DFT results

wurtzite gallium mononitride (P6_3mc, hexagonal), complex of an arsenic atom occupying a nitrogen lattice site and a fluorine atom occupying a nitrogen lattice site, charge +1, spin 1/2, about C1 symmetry, nucleus: Ga with 3 N at 1.92 to 1.94 Å, 2.9 Å from the atom with the most spin by DD-PBE0 on HSE06 geometries (remark: this charge is never the stable one; the isotropic part lacks core polarization) => A_iso(⁶⁹Ga) 341 MHz, Ga-69 dipolar hyperfine constant A_dip (A∥ = A_iso + 2A_dip) 40.8 MHz